3R-niobium disulphide
functional: HSE06+D3(BJ)
C33: 74.03 GPa
C44: 18.24 GPa
Poisson's ratio (Voigt–Reuss–Hill average): 0.243